First-principles data

Q: What does r2SCAN give for CdZnTe2 [I-42d]?
A: The electronic permittivity by r2SCAN is 7.74.

Q: What does r2SCAN give for AgCuBeSiTe4 [I-4]?
A: The electronic permittivity by r2SCAN is 9.82.

Q: What does r2SCAN give for Sr₂CaCd₂As₂Se₂ [R3̄m, No. 166]?
A: The electronic permittivity by r2SCAN is 7.46.

Q: What does r2SCAN give for Si₃₉BC₃₉As [P1, No. 1]?
A: The electronic permittivity by r2SCAN is 6.76.

Task: estimate the r2SCAN result for LiCu₂PS₄ [Pmn2₁, No. 31].
Answer: electronic permittivity by r2SCAN 6.71

Task: estimate the r2SCAN result for (NO₂)₈(PClF₅)(PF₆)₇ [Amm2, No. 38].
Answer: electronic permittivity by r2SCAN 1.92

Task: estimate the r2SCAN result for ZnBe₂O₃ [Cmc2₁, No. 36].
Answer: electronic permittivity by r2SCAN 3.36

Task: estimate the r2SCAN result for Cd₄TeSeS₂ [I4̄2m, No. 121].
Answer: electronic permittivity by r2SCAN 6.34

Task: estimate the r2SCAN result for (NH₄)₃CsSn₄F₁₂ [P1, No. 1].
Answer: electronic permittivity by r2SCAN 2.52

Task: estimate the r2SCAN result for Na2BiS2 [P-1].
Answer: electronic permittivity by r2SCAN 5.72

Task: estimate the r2SCAN result for GeSiSe₄ [P2₁, No. 4].
Answer: electronic permittivity by r2SCAN 5.68

Task: estimate the r2SCAN result for Pb₂Lu₂O₇ [Fd3̄m, No. 227].
Answer: electronic permittivity by r2SCAN 5.18